Calculated properties

With r²SCAN, we obtain for the (001) YZr₂N₃ surface [I4/mmm] (20.9 Å slab) an average DOS within approximately ±0.2 eV of the Fermi level of 0.226 states/eV per atom. With r²SCAN, we obtain for the (010) ScAu₅ surface [C2/m] (6.1 Å slab) an average DOS within approximately ±0.2 eV of the Fermi level of 0.440 states/eV per atom.